We ran MACE-MPA-0 (machine-learned potential) on BaCaO6Zr2 (Amm2) and found that its formation energy is -3.33 eV per atom.